When tetragonal ordered Mg0.2Hg0.8Te(120) [I-4, tetragonal] is calculated with r2SCAN+rVV10, the surface energy is 0.30 J/m².

We ran r2SCAN+rVV10 on tetragonal Hf3SiO8(103) [I-42m, tetragonal] and found that its surface energy is 1.90 J/m².

We ran DFT (r2SCAN) on the (001) surface of TaSbO4 [P-1] and found that its surface energy is 0.65 J/m².

When the (010) surface of ZnInGeAs3 [Cm] is calculated with DFT (r2SCAN), the surface energy is 0.60 J/m².